Relaxed structures from a DFT study of interstitial H at the threading mixed (a+c) dislocation in AlN (P63mc)

They can include metastable forms and reference structures, such as a clean host or a free molecule. Learned potentials proposed many of the starting structures, and made any amorphous part.

The defect in the dipole's cell (Al336HN336, net moment 1 μB), relaxed in r2SCAN:
673
Lattice="18.421 -18.8895 1.8583 18.7425 18.8895 -2.6399 0 0 9.9566" pbc="T T T"
N 22.89 11.658 -1.552
N 16.706 11.74 -1.477
Al 27.485 7.258 -1.402
N 19.827 11.699 -1.433
N 15.298 14.492 -1.376
Al 25.936 9.862 -1.272
N 18.457 14.419 -1.256
N 21.547 14.378 -1.287
Al 24.437 7.211 -1.081
Al 13.5 9.941 -1.146
Al 26.066 4.578 -1.04
Al 15.113 7.204 -0.997
Al 22.874 9.874 -1.004
Al 24.456 12.524 -1.025
N 17.295 17.148 -0.97
N 20.378 17.097 -0.981
Al 18.262 7.215 -0.885
Al 21.37 7.203 -0.912
Al 16.655 9.92 -0.944
Al 19.786 9.896 -0.896
Al 15.139 12.65 -0.94
Al 27.885 2.026 -0.771
Al 16.838 4.516 -0.795
Al 19.961 4.52 -0.767
Al 23.039 4.521 -0.841
Al 18.296 12.6 -0.802
Al 21.401 12.571 -0.829
Al 24.839 1.851 -0.666
Al 34.476 0.994 -0.647
Al 18.684 1.82 -0.574
Al 21.769 1.82 -0.597
Al 16.943 15.33 -0.61
Al 20.057 15.283 -0.584
Al 29.58 -0.496 -0.525
Al 31.36 1.33 -0.541
Al 23.593 -0.88 -0.375
Al 26.664 -0.806 -0.386
N 31.927 4.765 -0.309
Al 18.891 18.009 -0.282
Al 25.462 -3.567 -0.097
Al 9.437 0.451 -0.07
Al 33.404 3.72 -0.083
N 30.388 -4.296 -0.011
N 7.095 4.414 -0.012
Al 28.652 -3.467 0.127
Al 6.546 0.776 0.054
Al 3.487 0.866 0.059
Al 27.193 -6.248 0.198
Al 13.181 -3.678 0.235
N 28.965 4.709 0.341
N 8.838 7.1 0.31
Al 5.428 3.536 0.389
N 10.376 4.269 0.485
N 27.44 7.271 0.48
N 10.41 9.918 0.468
Al 30.358 -6.134 0.557
N 8.713 -4.663 0.629
Al 8.619 3.432 0.605
Al 30.546 3.834 0.607
N 25.895 9.889 0.614
Al 11.768 -6.365 0.707
Al 7.197 6.207 0.706
N 11.968 7.116 0.66
N 7.169 -7.272 0.787
N 26.06 4.561 0.839
N 24.416 7.213 0.805
N 13.522 9.945 0.771
N 32.631 -1.621 0.9
Al 29.024 6.433 0.913
N 15.128 7.193 0.916
N 22.85 9.89 0.888
N 24.407 12.564 0.863
Al 10.255 -9.008 0.974
Al 10.268 -3.872 0.994
N 13.681 4.411 0.968
Al 10.365 6.124 1.048
N 18.271 7.209 1.019
N 21.368 7.201 0.984
Al 27.47 9.023 1.045
N 16.665 9.924 0.964
N 19.779 9.905 1.004
N 15.156 12.668 0.971
Al 32.227 -3.431 1.088
N 27.956 1.969 1.108
N 16.858 4.495 1.113
N 19.978 4.506 1.133
N 23.05 4.508 1.052
N 18.283 12.62 1.101
N 21.369 12.597 1.068
Al 8.74 -6.41 1.199
N 5.813 -4.574 1.161
N 24.875 1.825 1.229
Al 11.94 8.972 1.203
N 29.553 -0.535 1.341
N 34.529 1.022 1.252
N 31.527 1.225 1.346
N 12.502 1.611 1.332
N 15.61 1.763 1.318
N 18.706 1.801 1.328
N 21.795 1.802 1.303
Al 25.987 6.351 1.308
N 20.008 15.318 1.317
N 16.903 15.354 1.296
Al 27.646 3.764 1.395
Al 13.558 6.258 1.422
Al 24.408 8.987 1.37
Al 13.519 11.782 1.365
N 7.788 -1.968 1.497
N 20.531 -0.907 1.538
N 23.612 -0.901 1.524
N 26.668 -0.837 1.504
Al 12.163 3.439 1.545
Al 22.932 6.307 1.545
Al 15.078 9.022 1.462
Al 22.906 11.654 1.537
N 4.716 -1.836 1.601
N 11.321 -1.33 1.634
N 14.357 -0.994 1.638
N 17.445 -0.917 1.573
Al 34.248 -0.805 1.592
Al 24.623 3.634 1.643
Al 16.717 6.315 1.6
Al 19.842 6.312 1.635
Al 18.222 9.013 1.582
Al 21.332 8.991 1.552
Al 16.691 11.725 1.593
Al 19.825 11.688 1.646
N 18.846 18.049 1.617
N 22.321 -14.388 1.712
N 19.204 -14.338 1.726
Al 7.375 -3.749 1.724
N 22.353 -3.619 1.743
Al 15.325 3.583 1.721
Al 15.259 14.452 1.687
N 19.252 -3.613 1.761
N 25.485 -3.592 1.811
Al 31.304 -0.572 1.782
N 9.412 0.483 1.792
Al 18.455 3.614 1.779
Al 21.554 3.612 1.755
N 33.39 3.757 1.783
Al 18.434 14.392 1.818
Al 21.533 14.356 1.795
Al 18.83 -17.979 1.941
N 16.154 -14.265 1.883
N 20.933 -11.686 1.875
N 24.081 -11.736 1.936
N 22.553 -9.019 1.941
N 20.946 -6.316 1.883
N 24.071 -6.321 1.925
N 16.181 -3.631 1.868
N 6.555 0.817 1.943
Al 23.38 0.918 1.942
Al 26.493 1 1.865
Al 29.657 1.485 1.908
N 17.838 -11.64 1.972
N 19.435 -8.989 1.962
N 17.85 -6.303 1.965
Al 4.383 -3.645 1.975
N 28.671 -3.476 2.022
Al 14.13 0.835 2.013
N 3.508 0.895 1.958
Al 17.202 0.899 1.995
Al 20.287 0.907 1.979
Al 33.078 1.966 2.044
N 16.351 -8.967 2.131
N 25.698 -9.027 2.065
N 27.222 -6.262 2.107
N 13.156 -3.755 2.102
Al 17.275 17.118 2.096
Al 20.352 17.071 2.093
Al 20.728 -15.298 2.213
N 14.778 -11.578 2.238
N 14.784 -6.334 2.186
Al 19.025 -1.801 2.214
Al 22.109 -1.8 2.191
Al 25.201 -1.761 2.202
Al 28.291 -1.623 2.187
Al 11.172 0.522 2.179
Al 17.66 -15.257 2.295
Al 15.953 -1.822 2.287
Al 9.485 -1.49 2.334
Al 6.336 -1.019 2.277
Al 3.232 -0.926 2.33
N 5.451 3.572 2.296
Al 22.474 -12.617 2.427
N 13.272 -8.958 2.448
Al 20.822 -4.506 2.384
Al 23.943 -4.497 2.41
Al 12.902 -1.965 2.397
N 30.397 3.64 2.428
Al 19.373 -12.58 2.451
Al 20.986 -9.902 2.516
Al 19.41 -7.197 2.529
Al 22.512 -7.211 2.502
N 30.408 -6.136 2.479
Al 17.747 -4.502 2.458
N 8.633 3.436 2.495
Al 16.314 -12.528 2.635
Al 17.904 -9.875 2.619
Al 24.108 -9.93 2.562
Al 25.652 -7.195 2.61
N 11.716 -6.335 2.587
Al 27.121 -4.412 2.559
N 7.225 6.225 2.615
N 11.727 -11.57 2.668
Al 16.351 -7.194 2.695
Al 14.723 -4.545 2.655
Al 8.188 1.592 2.65
Al 5.106 1.741 2.655
Al 2.025 1.8 2.657
Al 27.249 -9.946 2.758
N 10.142 -3.656 2.766
Al 31.93 4.566 2.774
N 28.97 6.342 2.793
Al 14.847 -9.837 2.879
N 10.203 -8.982 2.856
Al 28.802 -7.12 2.872
N 27.428 8.979 2.928
Al 13.303 -12.443 3.048
Al 13.299 -7.196 3.011
N 32.169 -3.444 2.972
N 10.42 6.125 2.971
N 8.685 -6.356 3.079
Al 11.704 -4.547 3.101
Al 30.429 -4.3 3.074
Al 7.098 4.374 3.051
N 11.975 8.961 3.12
N 25.933 6.313 3.195
Al 11.79 -9.833 3.265
N 27.539 3.676 3.269
N 13.586 6.243 3.333
N 24.372 8.968 3.259
N 13.544 11.793 3.282
Al 10.262 -7.237 3.449
N 12.144 3.45 3.437
N 22.892 6.283 3.44
Al 8.809 7.088 3.37
N 15.095 9.021 3.373
N 21.313 8.985 3.448
N 22.889 11.658 3.427
N 34.215 -0.769 3.489
N 24.558 3.592 3.535
Al 29.134 4.58 3.468
N 16.713 6.302 3.505
N 19.818 6.296 3.536
N 18.22 9.014 3.485
Al 10.382 9.912 3.529
N 16.703 11.747 3.502
N 19.826 11.701 3.546
N 7.276 -3.663 3.591
N 15.303 3.562 3.628
Al 10.422 4.297 3.57
Al 27.495 7.228 3.572
N 15.289 14.515 3.606
Al 8.831 -4.621 3.747
N 31.282 -0.571 3.66
N 18.421 3.589 3.683
N 21.507 3.581 3.654
Al 11.95 7.126 3.72
Al 25.939 9.854 3.707
N 18.455 14.425 3.723
N 21.547 14.379 3.691
N 18.857 -17.95 3.843
N 23.325 0.877 3.843
N 26.418 0.943 3.77
N 29.517 1.299 3.791
Al 13.5 9.944 3.832
Al 7.215 -7.252 3.886
N 4.316 -3.6 3.867
N 14.103 0.8 3.909
N 17.165 0.865 3.894
N 20.242 0.873 3.88
N 33.03 2.034 3.925
Al 26.075 4.58 3.933
Al 24.439 7.209 3.897
Al 32.64 -1.666 3.983
Al 13.658 4.453 4.029
Al 15.113 7.205 3.981
Al 16.654 9.924 4.035
Al 22.874 9.874 3.974
Al 24.457 12.522 3.954
Al 15.135 12.661 4.04
N 20.376 17.1 3.997
N 17.29 17.164 4.003
N 20.746 -15.27 4.116
N 18.982 -1.835 4.114
N 22.069 -1.835 4.092
N 25.163 -1.804 4.106
N 28.237 -1.7 4.088
N 11.153 0.554 4.055
Al 23.041 4.521 4.136
Al 18.261 7.216 4.093
Al 21.369 7.204 4.066
Al 19.785 9.898 4.083
Al 21.401 12.571 4.15
N 17.668 -15.229 4.191
N 15.91 -1.862 4.183
N 9.426 -1.382 4.237
N 6.277 -0.965 4.18
N 3.177 -0.88 4.231
Al 31.379 1.245 4.241
Al 27.879 2.016 4.185
Al 16.838 4.516 4.183
Al 19.961 4.52 4.211
Al 18.295 12.604 4.178
N 19.371 -12.561 4.348
N 22.486 -12.594 4.33
Al 5.826 -4.596 4.259
N 20.792 -4.529 4.285
N 23.925 -4.521 4.317
N 12.882 -2.022 4.276
Al 34.483 0.973 4.34
Al 24.844 1.848 4.301
N 20.98 -9.894 4.416
N 19.384 -7.207 4.426
N 22.503 -7.219 4.406
N 17.703 -4.532 4.352
Al 29.573 -0.524 4.42
Al 12.503 1.676 4.403
Al 15.593 1.793 4.392
Al 18.684 1.82 4.404
Al 21.77 1.82 4.379
Al 16.944 15.34 4.369
Al 20.058 15.285 4.395
N 16.297 -12.515 4.523
N 17.88 -9.871 4.512
N 24.118 -9.925 4.47
N 25.661 -7.209 4.523
N 14.66 -4.584 4.54
N 27.116 -4.452 4.475
N 8.136 1.654 4.542
Al 17.375 -17.043 4.57
N 16.304 -7.213 4.584
Al 7.735 -2.042 4.596
Al 20.51 -0.89 4.616
Al 23.59 -0.88 4.603
Al 26.658 -0.806 4.591
N 1.976 1.842 4.557
N 5.063 1.788 4.555
N 27.277 -9.956 4.675
Al 4.686 -1.868 4.678
Al 11.29 -1.212 4.73
Al 14.342 -0.952 4.714
Al 17.428 -0.894 4.651
N 31.847 4.636 4.659
Al 18.893 18.01 4.701
Al 19.243 -14.372 4.808
Al 22.343 -14.417 4.786
N 14.801 -9.863 4.766
N 28.834 -7.137 4.791
Al 19.237 -3.596 4.839
Al 22.332 -3.601 4.816
N 13.246 -12.515 4.924
N 13.241 -7.232 4.895
Al 25.459 -3.568 4.879
Al 9.437 0.452 4.908
Al 33.413 3.705 4.864
Al 16.206 -14.314 4.973
Al 20.946 -11.699 4.953
Al 24.076 -11.748 5.004
Al 19.443 -8.989 5.043
Al 22.547 -9.017 5.015
Al 17.853 -6.294 5.049
Al 20.937 -6.304 4.96
Al 24.053 -6.307 4.998
N 11.619 -4.631 4.97
N 30.385 -4.284 4.967
Al 16.178 -3.607 4.953
Al 6.545 0.776 5.032
Al 3.487 0.865 5.038
N 7.094 4.414 4.966
Al 17.867 -11.66 5.057
N 11.741 -9.877 5.146
Al 25.677 -9.027 5.133
Al 28.644 -3.468 5.097
Al 16.371 -8.977 5.221
Al 27.192 -6.249 5.175
Al 13.18 -3.681 5.214
Al 14.82 -11.637 5.341
N 10.204 -7.277 5.329
Al 14.802 -6.319 5.281
N 8.838 7.1 5.288
Al 5.428 3.536 5.367
N 29.066 4.561 5.353
N 27.457 7.227 5.449
N 10.41 9.917 5.445
Al 13.312 -8.983 5.543
Al 30.358 -6.128 5.533
N 10.376 4.269 5.463
N 8.713 -4.667 5.607
Al 8.619 3.432 5.583
N 11.968 7.116 5.638
N 25.904 9.874 5.591
Al 11.767 -6.371 5.687
Al 30.62 3.648 5.722
Al 7.196 6.207 5.684
N 13.523 9.945 5.749
Al 11.791 -11.626 5.77
N 7.17 -7.277 5.767
N 26.068 4.552 5.815
N 24.423 7.207 5.785
N 24.411 12.558 5.841
N 32.638 -1.569 5.896
N 13.681 4.411 5.946
Al 29.041 6.358 5.85
N 15.129 7.193 5.894
N 16.664 9.926 5.942
N 22.853 9.887 5.866
N 15.153 12.676 5.948
Al 10.258 -9.02 5.956
Al 10.268 -3.877 5.974
N 23.05 4.507 6.029
Al 10.365 6.124 6.027
N 18.271 7.209 5.997
N 21.369 7.201 5.962
Al 27.48 8.993 6.014
N 19.779 9.906 5.982
N 21.37 12.596 6.046
N 5.813 -4.576 6.14
Al 32.219 -3.407 6.078
N 31.277 1.61 6.143
N 27.9 1.925 6.075
N 16.858 4.495 6.091
N 19.978 4.506 6.111
N 18.283 12.622 6.08
Al 8.742 -6.415 6.178
N 24.861 1.821 6.202
Al 11.94 8.972 6.181
N 29.579 -0.609 6.294
N 34.456 1.043 6.251
N 12.502 1.61 6.311
N 15.609 1.763 6.296
N 18.705 1.801 6.306
N 21.791 1.802 6.28
Al 25.993 6.34 6.289
Al 24.412 8.983 6.347
Al 13.519 11.782 6.343
N 20.009 15.319 6.296
N 16.903 15.362 6.273
Al 27.634 3.723 6.36
Al 13.559 6.258 6.401
Al 15.078 9.022 6.441
N 17.319 -17.001 6.473
N 7.788 -1.969 6.475
N 20.531 -0.908 6.517
N 23.613 -0.901 6.504
N 26.678 -0.844 6.492
Al 12.163 3.439 6.523
Al 22.933 6.306 6.522
Al 21.333 8.99 6.53
Al 22.908 11.652 6.515
N 4.716 -1.837 6.579
N 11.32 -1.331 6.613
N 14.356 -0.995 6.616
N 17.445 -0.918 6.552
Al 34.26 -0.796 6.598
Al 24.62 3.631 6.619
Al 16.717 6.315 6.578
Al 19.842 6.312 6.613
Al 18.222 9.014 6.56
Al 16.69 11.728 6.571
Al 19.825 11.688 6.625
N 18.848 18.05 6.598
N 22.321 -14.388 6.691
N 19.204 -14.339 6.705
Al 7.376 -3.75 6.702
N 19.251 -3.614 6.739
N 22.352 -3.62 6.721
Al 31.319 -0.54 6.749
Al 15.325 3.583 6.699
Al 21.553 3.612 6.733
Al 15.257 14.461 6.667
N 16.179 -3.633 6.846
N 25.485 -3.598 6.788
N 9.411 0.483 6.771
Al 29.445 1.194 6.82
Al 18.455 3.614 6.757
N 33.376 3.812 6.752
Al 18.433 14.393 6.796
Al 21.534 14.355 6.774
Al 18.831 -17.983 6.921
N 16.154 -14.269 6.86
N 20.932 -11.686 6.853
N 24.081 -11.736 6.914
N 17.835 -11.643 6.949
N 19.433 -8.99 6.94
N 22.552 -9.02 6.919
N 17.847 -6.307 6.944
N 20.945 -6.317 6.861
N 24.071 -6.323 6.903
N 6.553 0.816 6.922
N 3.502 0.895 6.937
Al 23.369 0.917 6.922
Al 26.442 0.985 6.865
N 25.697 -9.029 7.044
Al 4.383 -3.646 6.953
N 28.664 -3.492 6.996
Al 14.13 0.834 6.992
Al 17.201 0.898 6.973
Al 20.285 0.906 6.958
Al 33.005 2.032 7.02
N 16.344 -8.978 7.109
N 27.22 -6.267 7.085
N 13.154 -3.757 7.081
Al 17.278 17.119 7.086
Al 20.354 17.071 7.074
Al 20.728 -15.298 7.191
N 14.766 -11.613 7.223
N 14.781 -6.339 7.165
Al 19.024 -1.802 7.193
Al 22.109 -1.801 7.17
Al 25.2 -1.769 7.182
Al 28.287 -1.663 7.189
Al 11.171 0.522 7.158
Al 17.661 -15.26 7.269
Al 15.952 -1.823 7.265
Al 9.485 -1.49 7.312
Al 6.336 -1.02 7.255
Al 3.232 -0.926 7.309
N 5.449 3.571 7.275
Al 19.373 -12.581 7.429
Al 22.474 -12.617 7.405
N 13.267 -8.972 7.425
Al 17.746 -4.504 7.436
Al 20.822 -4.506 7.363
Al 23.942 -4.499 7.388
Al 12.902 -1.967 7.375
Al 20.985 -9.902 7.494
Al 24.107 -9.931 7.541
Al 19.41 -7.198 7.507
Al 22.511 -7.212 7.48
N 30.408 -6.137 7.456
Al 27.117 -4.423 7.54
N 8.632 3.435 7.473
N 30.434 3.868 7.548
Al 16.318 -12.535 7.617
N 11.727 -11.601 7.642
Al 17.902 -9.877 7.597
Al 25.651 -7.198 7.589
N 11.716 -6.341 7.565
Al 14.722 -4.549 7.634
Al 8.187 1.591 7.628
Al 5.104 1.741 7.633
Al 2.018 1.801 7.635
N 7.225 6.225 7.593
Al 27.249 -9.947 7.737
Al 16.348 -7.2 7.672
N 10.143 -3.66 7.745
N 28.959 6.4 7.732
N 10.208 -8.998 7.835
Al 28.802 -7.122 7.85
Al 32.046 4.735 7.807
Al 14.84 -9.855 7.853
N 10.42 6.125 7.949
N 27.424 8.993 7.899
Al 13.286 -12.51 7.985
Al 13.298 -7.206 7.988
N 32.159 -3.425 7.953
Al 7.098 4.374 8.029
N 8.688 -6.363 8.056
Al 11.703 -4.552 8.08
Al 30.429 -4.306 8.056
H 30.556 3.015 8.092
N 11.975 8.96 8.098
Al 11.791 -9.858 8.243
N 27.53 3.673 8.227
N 25.939 6.314 8.178
N 24.372 8.969 8.237
N 13.586 6.243 8.311
Al 8.809 7.088 8.348
N 13.545 11.787 8.261
Al 10.263 -7.249 8.427
N 12.144 3.45 8.416
N 22.893 6.282 8.417
N 15.095 9.019 8.352
N 21.314 8.984 8.426
N 34.226 -0.759 8.483
N 24.554 3.591 8.511
Al 10.422 4.297 8.549
Al 29.011 4.715 8.467
N 16.713 6.301 8.483
N 19.819 6.295 8.514
N 18.221 9.012 8.463
Al 10.382 9.911 8.508
N 7.277 -3.666 8.568
N 31.318 -0.469 8.598
N 15.303 3.562 8.606
N 21.506 3.58 8.632
Al 8.831 -4.626 8.724
N 29.47 1.263 8.684
N 18.421 3.589 8.661
Al 11.95 7.125 8.698
N 18.836 -17.947 8.823
N 4.317 -3.602 8.845
N 23.323 0.878 8.823
N 26.413 0.951 8.764
Al 7.22 -7.263 8.862
N 14.103 0.801 8.887
N 17.165 0.866 8.873
N 20.242 0.873 8.859
N 33.006 2.067 8.896
Al 32.629 -1.629 8.967
N 11.152 0.554 9.033
Al 13.658 4.453 9.007
N 20.743 -15.27 9.094
N 18.984 -1.834 9.092
N 22.071 -1.835 9.07
N 25.168 -1.806 9.082
N 28.26 -1.702 9.076
N 17.662 -15.225 9.165
Al 5.828 -4.6 9.236
N 15.912 -1.86 9.161
N 9.427 -1.384 9.215
N 6.278 -0.967 9.158
N 3.178 -0.881 9.209
N 19.372 -12.56 9.326
N 22.486 -12.595 9.308
N 17.706 -4.529 9.33
N 20.793 -4.528 9.263
N 23.927 -4.521 9.296
N 12.883 -2.019 9.254
N 20.981 -9.893 9.394
N 24.119 -9.925 9.448
N 19.386 -7.205 9.404
N 22.504 -7.218 9.384
Al 12.503 1.676 9.381
Al 15.593 1.794 9.37
N 16.303 -12.503 9.505
N 17.884 -9.866 9.49
N 25.662 -7.209 9.502
N 14.662 -4.58 9.518
N 27.119 -4.451 9.456
N 8.137 1.654 9.519
N 1.977 1.843 9.534
N 5.063 1.788 9.532
Al 17.353 -17.034 9.552
N 16.309 -7.204 9.56
Al 7.737 -2.044 9.574
Al 17.429 -0.893 9.629
Al 20.511 -0.889 9.594
N 27.277 -9.957 9.653
N 14.809 -9.835 9.737
Al 4.687 -1.87 9.656
Al 11.291 -1.211 9.708
Al 14.343 -0.951 9.692
Al 19.242 -14.371 9.787
Al 22.342 -14.417 9.765
N 28.834 -7.14 9.768
Al 19.239 -3.594 9.817
Al 22.333 -3.6 9.795
N 13.254 -12.439 9.862
Al 20.948 -11.698 9.931
N 13.243 -7.222 9.872
Al 20.939 -6.303 9.939
N 11.62 -4.626 9.949
Al 16.18 -3.604 9.931
Al 16.219 -14.301 9.955
Al 17.874 -11.653 10.038
Al 24.076 -11.748 9.983
Al 19.446 -8.986 10.022
Al 22.548 -9.016 9.994
Al 17.856 -6.289 10.027
Al 24.054 -6.306 9.976
N 11.743 -9.854 10.124
Al 25.678 -9.027 10.111
Al 16.379 -8.964 10.198
Al 14.835 -11.595 10.308
N 10.204 -7.268 10.306
Al 14.805 -6.313 10.258
Al 13.316 -8.969 10.52
Al 11.788 -11.593 10.745
N 17.32 -16.992 11.444
